Simulation summary

## In4PAsSb2 [Aem2]
r²SCAN results
longest distance from As to its first shell of neighbours: 2.666 Å

## In7GaP2As6 [Pmm2], +2% biaxial strain in the (001) plane
r²SCAN results
longest distance from As to its first shell of neighbours: 2.676 Å
strain normal to the (001) plane: -2.166 %

## Ru2As3P [Pm, monoclinic], -2.4% (001) biaxial strain
HSE06 results
longest distance from As to its first shell of neighbours: 2.485 Å
strain normal to the (001) plane: 0.956 %

## C8H18As2O4 [C2/m], at 1 GPa
HSE06+D3 results
longest distance from As to its first shell of neighbours: 1.511 Å
change in volume: -7.853 %

## Sc6As4TeS [C2/m, monoclinic], -1% [001] uniaxial strain
r²SCAN results
longest distance from As to its first shell of neighbours: 2.753 Å
mean transverse strain: 0.249 %

## TaNbAs2 [Imm2], -2.4% biaxial strain in the (001) plane
r²SCAN results
longest distance from As to its first shell of neighbours: 2.608 Å
strain normal to the (001) plane: 2.509 %

## La4Pt2Pd2As3P [C2, monoclinic], +1% (001) biaxial strain
r²SCAN results
longest distance from As to its first shell of neighbours: 2.583 Å
strain normal to the (001) plane: -0.818 %

## In3GaAs2Sb2 [Pmm2, orthorhombic]
r²SCAN results
longest distance from As to its first shell of neighbours: 2.668 Å

## TeAsI [P2_1/m, monoclinic], +2.4% (100) biaxial strain
HSE06+D3 results
longest distance from As to its first shell of neighbours: 3.262 Å
strain normal to the (100) plane: -2.743 %

## gallium aluminum arsenide Ga2AlAs3 [Cmc2_1, orthorhombic], -1% [100] uniaxial strain
HSE06 results
longest distance from As to its first shell of neighbours: 2.466 Å
mean transverse strain: 0.233 %

## Cs4Au2AsP [Amm2, orthorhombic], -0.8% [100] uniaxial strain
HSE06 results
longest distance from As to its first shell of neighbours: 2.512 Å

## Rb2SrCaAsP [Pm, monoclinic], +3% [100] uniaxial strain
HSE06 results
longest distance from As to its first shell of neighbours: 3.516 Å
mean transverse strain: -0.873 %